Calculated properties

Task: estimate the DFT (PBEsol) result for tetragonal ScTa2C3 [No. 139].
Answer: cell volume per atom 11.2 Å^3/atom